RPBE gives As substituting for Si at the metastable form of the coincidence interface of Si-terminated NiSi2(111) with N-terminated TiN(111) (one solute atom per 0.88 nm², matched at 7:12 surface cells, rotated by 10.9°, TiN strained by -2.8% and -2.8%) (remark: not checked against measurements; an idealized interface, with no sites tried inside the TiN; the clean interface may be only metastable) an energy change on moving the solute from a substitutional site in bulk NiSi2 to the most stable segregation site of -0.38 eV.
r²SCAN gives Co occupying a Si site at the coincidence-site-lattice Σ5 (310)[001] symmetric tilt boundary in fluorite NiSi2 (solute at the most compressed Si site of the GB, 1 atom per 0.92 nm²) (remark: not checked against measurements) a segregation energy E_seg (zero: solute substituting in bulk NiSi2, negative: bound) of 0.57 eV.